With PBEsol, we obtain for GaN (F-43m) (in shear on (111) along [1-10], other stresses relaxed) (remark: the same calculation in r2SCAN missed its lab check) an ideal shear strength (first maximum of the true stress) of 16.6 GPa.